DFT results

Formula  Space group  Theory  Result
YRuRhGe2  I-4m2  r2SCAN  average Y Bader charge 1.79 e; average Ru Bader charge -0.64 e; average Rh Bader charge -0.78 e; average Ge Bader charge -0.19 e
Pd3Pt2Al  Cmmm  r2SCAN  average Pd Bader charge -0.25 e; average Pt Bader charge -0.65 e; average Al Bader charge 2.03 e
monoclinic TeS2  C2  r²SCAN+rVV10  average Te Bader charge 0.60 e; average S Bader charge -0.30 e
monoclinic ZrSiSb2  Pm  r2SCAN  average Zr Bader charge 1.49 e; average Si Bader charge -0.33 e; average Sb Bader charge -0.58 e